Calculated properties

Formula	Symmetry	System	Theory	Remark	Result
Sc2(CN2)3	R-3c	Si on N's site	r2SCAN with HSE06 band edges	further charges may be stable	unpaired electrons (charge +3) 0.00; unpaired electrons (charge +1) 0.00; unpaired electrons (charge 0) 1; unpaired electrons (charge -1) 0.00
wurtzite-stannite SnHgAg2Se4	-	tin-on-mercury antisite defect, in the growth regime where the defect forms most readily	r2SCAN+rVV10 with HSE06 band edges	further charges may be stable	formation energy with Fermi level at valence band top (charge +2) 0.11 eV; formation energy with Fermi level at valence band top (charge +1) 0.44 eV
Lu2O3	Ia-3	neutral Lu vacancy, site 24d at 0.28 0 0.25, Lu-rich	DFT (r2SCAN)	-	unrelaxed formation energy 15.30 eV; change of net moment 1 μB
SmCsS2 (10-14)	R-3m, #166	terminated by S over CsSm	r2SCAN+rVV10	4f levels left out	filled surface states above valence top 0.18 eV; tensile surface stress averaged over directions 0.5 N/m
Ga4Ni4Ca3	I-43m, #217	neutral vacancy on the gallium sublattice, Ga-rich	DFT (r2SCAN)	-	unrelaxed formation energy 2.59 eV; change of net moment 0.0 μB
GaN	-	fluorine dopant on a nitrogen site neighboring a cadmium dopant on a gallium site	hybrid DFT (HSE06)	-	transition level above valence band (+1/-1) 3.08 eV; transition level below conduction band (+1/-1) 0.12 eV
MgZnSe2	R3m	Zn on Se's site, site 3a at 0 0 0.13	r2SCAN+rVV10 with HSE06 band edges	-	transition level above valence band (+2/+1) 1.34 eV; transition level below conduction band (+2/+1) 1.43 eV; transition level above valence band (+1/0) 1.75 eV; transition level below conduction band (+1/0) 1.02 eV; transition level above valence band (0/-1) 2.42 eV; transition level below conduction band (0/-1) 0.35 eV
Al2SrS4 (011)	Cccm, #66	terminated by 2 S over Al, from the bulk band edges	DFT (r2SCAN)	-	ionization potential 6.9 eV
Mo2YSbO9	C2/c, #15	fluorine dopant on an oxygen site, 8f position, fractional coordinates 0.08, 0.01, 0.9, synthesis conditions most favouring the defect	r2SCAN with HSE06 band edges	-	formation energy with Fermi level at valence band top (charge +1) -1.49 eV; formation energy with Fermi level at valence band top (charge 0) 1.17 eV; formation energy with Fermi level at valence band top (charge -1) 4.90 eV
α-SnO	-	hydrogen interstitial neighboring a gallium dopant on a tin site	hybrid DFT (HSE06)	-	binding energy (positive if they attract) (Ga_Sn(-1) + H_i(+1) → Ga_Sn–H_i(0)) 1.95 eV
Sr2Sb2O2Se3	C2/m	F on Se's site, site 4i at 0.37 0 0.3, in the growth that favours it most	r2SCAN with HSE06 band edges	further charges may be stable; By its imaginary polar vibration the perfect crystal would distort at 0 K, and these numbers are for the undistorted form	formation energy with Fermi level in mid gap 1.12 eV
Ce2SiI2	P-3m1, #164	-	r2SCAN+rVV10	-	nearest neighbours (Ce–Si) 3.02 Å; nearest neighbours (Ce–I) 3.26 Å
ZnS	P3m1	interstitial S	r2SCAN with HSE06 band edges	-	zero phonon line (hole capture at charge -2) 2.61 eV; relaxation energy (hole capture at charge -2) 0.99 eV; mean phonon energy (hole capture at charge -2) 22 meV; lower bound on the Huang Rhys factor (hole capture at charge -2) 44.7; classical barrier to nonradiative capture (hole capture at charge -2) 0.67 eV; emission peak if radiative (hole capture at charge -2) 1.62 eV
VBiCa2O6	Cmc2_1, #36	fluorine dopant on an oxygen site, 8b (0.15 0.5 0.75), allowed μ_i giving the lowest defect E_form	r2SCAN with HSE06 band edges	further charges may be stable	formation energy with Fermi level in mid gap 0.54 eV
hexagonal La2O3	P-3m1, #164	hafnium dopant on a lanthanum site neighboring a germanium dopant on a lanthanum site	DFT (r2SCAN)	-	metastable transition level above valence band (+2/+1) 3.17 eV
MgCd3S4	P-43m	N on S's site, in the growth that favours it most	r2SCAN+rVV10 with HSE06 band edges	further charges may be stable	formation energy with Fermi level in mid gap 2.82 eV